When RuCo5Cu2 [Immm, No. 71] (shear strain of +1.5% between the [001] and [100] directions) is calculated with PBEsol, the net spin moment is 1.03 μ_B/atom.

We ran PBEsol+SOC on HfPdCoGa [F-43m] and found that its net spin moment is 0.11 μ_B/atom.

When Pd2Au3CoIn3 [P-62m, No. 189] (P = 5 GPa) is calculated with PBEsol+SOC, the net spin moment is 0.16 μ_B/atom.

We ran GAM on Co4Pt5Cu [P4/mmm, No. 123] (+2% biaxial strain parallel to (001)) and found that its net spin moment is 1.03 μ_B/atom.